gaseous MoF5(NCO)⁺, doublet, cation of: pentafluoro(isocyanato)molybdenum
functional: ωB97X-D3(BJ)
min. Mo-F distance (centre to ligand): 1.757 Å
longest center-to-ligand Mo–F distance: 1.793 Å
Mo-N internuclear distance: 2.231 Å
smallest F–Mo–F bond angle: 89 deg
maximum F-Mo-F angle: 169 deg
minimum bond angle θ(F–Mo–N): 78 deg

gaseous MoF5(NHMe)⁺, doublet, cation of: pentafluoro(methylamido)molybdenum
functional: ωB97X-D3(BJ)
remark: the ion is at best metastable
min. Mo-F distance (centre to ligand): 1.776 Å
longest center-to-ligand Mo–F distance: 1.796 Å
Mo-N internuclear distance: 2.182 Å
smallest F–Mo–F bond angle: 88 deg
maximum F-Mo-F angle: 163 deg
minimum bond angle θ(F–Mo–N): 81 deg

gaseous MoF2(OH)⁺, triplet, cation of: difluoro(hydroxo)molybdenum
functional: ωB97X-D3(BJ)
min. Mo-F distance (centre to ligand): 1.793 Å
longest center-to-ligand Mo–F distance: 1.800 Å
Mo-O internuclear distance: 1.759 Å
F–Mo–F valence angle: 110 deg
minimum bond angle θ(F–Mo–O): 118 deg
maximum F–Mo–O valence angle: 132 deg

gaseous MoF5(NHMe)⁻, doublet, anion of: pentafluoro(methylamido)molybdenum
functional: ωB97X-D3(BJ)
min. Mo-F distance (centre to ligand): 1.878 Å
longest center-to-ligand Mo–F distance: 1.952 Å
Mo-N internuclear distance: 1.929 Å
smallest F–Mo–F bond angle: 85 deg
maximum F-Mo-F angle: 176 deg
minimum bond angle θ(F–Mo–N): 86 deg

gaseous MoF5(OH)⁻, doublet, anion of: pentafluoro(hydroxo)molybdenum
functional: ωB97X-D3(BJ)
min. Mo-F distance (centre to ligand): 1.861 Å
longest center-to-ligand Mo–F distance: 1.921 Å
Mo-O internuclear distance: 1.913 Å
smallest F–Mo–F bond angle: 87 deg
maximum F-Mo-F angle: 177 deg
minimum bond angle θ(F–Mo–O): 87 deg